DFT results

Formula & Case & Method & Remark & Energy required for desorption of the etch product [eV] \\
\hline
α-Al$_{2}$O$_{3}$ (0001), clean surface & reaction AlCl3(py)* + 3 H* (on O) → Al vacancy holding 3 H + AlCl3(py)(g) (py = pyridine) at a top Al atom (originally bonded to 3 O), 1.37 nm² cell & RPBE//r2SCAN+rVV10 & not checked against measurements; a state may be metastable & 0.82 \\
amorphous form of AlF$_{3}$ & reaction AlCl3* → Al vacancy + AlCl3(g) at a top Al atom (originally bonded to 5 F), 1.39 nm² cell & ωB97M-V//r2SCAN+rVV10 & not checked against measurements; a state may be metastable; one site of one small amorphous model & 3.26 \\
β-phase ZrF$_{4}$($\bar{1}$11) & reaction ZrBr* + 3 F* → Zr vacancy + ZrF3Br(g) at a top Zr atom (originally bonded to 6 F), 1.80 nm² cell & r2SCAN+rVV10 & not checked against measurements & 2.66 \\
HfF$_{4}$(100) surface with one added formula unit of HfF$_{4}$ & reaction HfCl2* + 2 F* → HfF2Cl2(g) at the added Hf atom (originally bonded to 6 F), 1.52 nm² cell & r2SCAN+rVV10 & not checked against measurements & 1.96 \\
chlorinated monoclinic HfO2(-111), with 9.2 Cl per nm² & reaction Hf(NMe2)3* + Cl* → Hf vacancy + HfCl(NMe2)3(g) at a top Hf atom (originally bonded to 4 O and 3 Cl), 1.31 nm² cell & ωB97M-V//r2SCAN+rVV10 & not checked against measurements; includes the strain of a crowded layer; may include a rearrangement of the surface & 1.54 \\
NiCl$_{2}$(10$\bar{1}$4) slab & reaction Ni(SMe2)2* + 2 Cl* → Ni vacancy + NiCl2(SMe2)2(g) at a top Ni atom (originally bonded to 5 Cl), 1.44 nm² cell & RPBE//r2SCAN+rVV10 & not checked against measurements; another spin state is close in energy & 0.27 \\
unmodified (10$\bar{1}$0) surface of B4-type (wurtzite) ZnO & reaction Zn(SCH3)2* + 2 H* (on O) → Zn vacancy holding 2 H + Zn(SCH3)2(g) at a top Zn atom (originally bonded to 3 O), 1.34 nm² cell & rev-vdW-DF2//r2SCAN+rVV10 & not checked against measurements; a state may be metastable & 3.14 \\
fluorinated In$_{2}$O$_{3}$(111) surface of the bixbyite phase at a F coverage of 3.4 nm⁻² & reaction In(HCOO)2* + F* → In vacancy + InF(HCOO)2(g) at a top In atom (originally bonded to 3 O and 3 F), 1.78 nm² cell & HSE06-D3(BJ)//r2SCAN+rVV10 & not checked against measurements; a state may be metastable & 5.29 \\
MgCl$_{2}$(10$\bar{1}$4) slab & reaction Mg(NMe3)* + 2 Cl* → Mg vacancy + MgCl2(NMe3)(g) at a top Mg atom (originally bonded to 5 Cl), 1.56 nm² cell & rev-vdW-DF2//r2SCAN+rVV10 & not checked against measurements & 2.82 \\
HfF$_{4}$(100) surface with one added formula unit of HfF$_{4}$ & reaction HfCl* + 3 F* → HfF3Cl(g) at the added Hf atom (originally bonded to 6 F), 1.52 nm² cell & RPBE//r2SCAN+rVV10 & not checked against measurements & -0.25 \\
F-terminated β-Ga$_{2}$O$_{3}$(010) (11.6 F/nm²) & reaction GaH* + 2 F* → Ga vacancy + GaHF2(g) at a top Ga atom (originally bonded to 3 F and 2 O), 1.37 nm² cell & ωB97M-V//r2SCAN+rVV10 & not checked against measurements; a state may be metastable; the surface is metastable, as it has a lower form & 4.30 \\